We ran r2SCAN+rVV10 on ZrMo2O7 (C2/c) and found that its volume is 11.9 Å³/atom.